compound  system  functional  remark  result
a-InGaZnO (In:Ga:Zn = 10:1:1)  hydroxyl's O at an O vacancy holding two H (charge +2)  LAK ΔSCF on r²SCAN geometries  a learned potential made the glass; some sites include a lasting rearrangement of the glass  1-standard-deviation spread of the O 1s XPS chemical shift over 7 sites 0.28 eV
amorphous In-Ga oxide (In:Ga = 1:1)  hydroxyl's O at an O vacancy holding two H (charge +2)  r²SCAN ΔSCF  a learned potential made the glass; some sites aren't minima in HSE06  1-standard-deviation spread of the O 1s XPS chemical shift over 8 sites 0.20 eV
amorphous In-Ga-Zn oxide (In:Ga:Zn = 3:1:2)  hydroxyl's O at interstitial H (charge -1; with two electrons trapped on metals)  HSE06 ΔSCF on r²SCAN geometries  a learned potential made the glass; most sites may ionize in a larger cell; some sites aren't minima in HSE06; some sites include a lasting rearrangement of the glass; most sites are probably less stable than at charge +1  1-standard-deviation spread of the O 1s XPS chemical shift over 28 sites 0.48 eV